## CsK2UF8 (space group I4/mmm)
r2SCAN+U results
ΔE to next VB (same spin): 2.06 eV
E_VBM − E_VBM(opposite spin): 2.09 eV